Simulation summary

Within GGA-PBEsol, Ni4PtCo3 (Cm, #8) is found to have a formation energy from the elements of 0.01 eV per atom.